First-principles data

Compound, Case, Functional, Remark, Barrier to pass through the sheet from its physisorption well on the upper side [eV]
one NH3 molecule on free-standing monolayer h-BN with a ten-atom hole (two fused rings) whose 8 rim atoms each carry one H, "the relaxed defect's two sides differ, and one is called the upper", RPBE-D3(0) on r2SCAN+rVV10 geometries, "r2SCAN+rVV10 missed its lab check on the few such cases measured; a lower path may be missing; partly strain, at r2SCAN+rVV10's lattice constant", 0.155
one Ne atom on free-standing monolayer 1H-MoS2 with O in place of one S of the upper face, -, RPBE-D3(0) on r2SCAN+rVV10 geometries, "r2SCAN+rVV10 missed its lab check on the few such cases measured; bonds of the sheet break open; new bonds form within the sheet; assumes that the spin changes freely; partly strain, at r2SCAN+rVV10's lattice constant", 8.77